{"compound": "CuGaTe2", "space_group": "P3m1", "system": "(11-20) surface, 8.5 Å film", "method": "DFT-LDA", "remark": "doubtful: it includes the strain energy of another functional's geometry", "E_surf [J m-2]": 0.38}
{"compound": "SrMgPd(100) surface", "space_group": "No. 62", "system": "film 7.5 angstroms in thickness", "method": "r2SCAN+D3(BJ)-ATM", "E_surf [J m-2]": 0.99}
{"compound": "SrSn₂", "space_group": "No. 164", "system": "lead substitutional on tin (Pb_Sn), sublattice concentration 1/18", "method": "r2SCAN meta-GGA", "lattice parameter along the a axis [Å]": 4.593, "cell length c [Å]": 5.452, "average bond length at the dopant site (3 nearest neighbors) [Å]": 2.983, "per-atom volume change ΔV/V_0 [%]": 0.284}
{"compound": "Ba₃TaNbCrO₉", "space_group": "No. 156", "method": "r2SCAN meta-GGA", "atomic volume [Å3/atom]": 13.3}